r²SCAN+rVV10 run on Co(0001) deposited on TiO2(001) (brookite type) finished: spacing = 1.74 Å
r²SCAN+rVV10 run on Pd(001) on SrF2(111) (fluorite structure) finished: spacing = 2.33 Å
r²SCAN+rVV10 run on Cu(111) on HfO2(001) (baddeleyite structure) finished: spacing = 1.75 Å
r²SCAN+rVV10 run on Ag(111) on ZnO(11−20) (wurtzite structure) finished: spacing = 2.26 Å
r²SCAN+rVV10 run on Pd(111) deposited on B-type pentoxide-type Ta2O5(100) finished: spacing = 2.06 Å
r²SCAN+rVV10 run on Pt(111) deposited on Al2O3(01−12) (corundum type) finished: spacing = 2.11 Å
r²SCAN+rVV10 run on Ru(0001) deposited on orthorhombic perovskite-type SrSnO3(001) (remark: the interface didn't stay intact) finished: spacing = 1.42 Å
r²SCAN+rVV10 run on Rh(111) deposited on monazite-type LaPO4(010) finished: spacing = 2.10 Å